First-principles data

Calculations on the first transition state in the aqueous cleavage of the Si-O bond of Si(OH)3-OSi(OH)3 (a cluster model of SiO2) by OH⁻ (1 further explicit water, etchant at 1 mol/L, associative path; at this point: Si-O forms) with ωB97M-V/SMD//B3LYP-D4 yield a WBI(Si–O_leaving) of 0.68, an IAO partial charge of the central Si of 1.90 e, an IAO partial charge of the leaving oxygen atom of -1.03 e and a WBI(Si–O, forming) of 0.24.